First-principles data

Task: estimate the r2SCAN result for a (110) slab of ZrMo3 in No. 223.
Answer: surface energy per unit area 1.91 J m⁻²

Q: What does r2SCAN+rVV10 give for a (10-13) slab of SrAgAs in No. 194?
A: The surface energy per unit area is 0.97 J m⁻².

Q: What does r2SCAN give for a (11-20) slab of GaAcO3 in No. 167?
A: The surface energy per unit area is 1.27 J m⁻².

Task: estimate the r2SCAN+rVV10 result for a (100) slab of LiAlSnSe4 in No. 82.
Answer: surface energy per unit area 0.60 J m⁻²

Q: What does r2SCAN+rVV10 give for the (001) surface of CsRu2P2 in I4/mmm?
A: The surface energy per unit area is 0.50 J m⁻².

Task: estimate the r2SCAN+rVV10 result for the (11-20) surface of La3Pd4 in R-3.
Answer: surface energy per unit area 1.19 J m⁻²

Q: What does r2SCAN give for a (107) slab of ThHfAs in No. 139?
A: The surface energy per unit area is 1.44 J m⁻².

Q: What does r2SCAN+rVV10 give for a (103) slab of Ce2ReN3 in No. 71 (remark: perhaps lowered by a distortion)?
A: The surface energy per unit area is 1.94 J m⁻².

Q: What does r2SCAN+rVV10 give for a (100) slab of rock salt LaN?
A: The surface energy per unit area is 0.78 J m⁻².

Task: estimate the r2SCAN+rVV10 result for the (0001) surface of AuPbSn in P63mc.
Answer: surface energy per unit area 0.51 J m⁻²

Task: estimate the r2SCAN+rVV10 result for the (110) surface of KH4F5 in I-42m.
Answer: surface energy per unit area 0.18 J m⁻²

Task: estimate the r2SCAN result for a (0001) slab of Pb9Te10 in No. 166.
Answer: surface energy per unit area 0.12 J m⁻²

Q: What does r2SCAN give for a (111) slab of MgPt2Sb in No. 225?
A: The surface energy per unit area is 0.60 J m⁻².

Task: estimate the r2SCAN+rVV10 result for a (0001) slab of RbBeAs in No. 194.
Answer: surface energy per unit area 0.62 J m⁻²

Task: estimate the r2SCAN+rVV10 result for a (20-1) slab of HfWAs4 in No. 8.
Answer: surface energy per unit area 1.24 J m⁻²

Q: What does r2SCAN+rVV10 give for a (10-11) slab of BaAgBi in No. 194 (another cut)?
A: The surface energy per unit area is 0.87 J m⁻².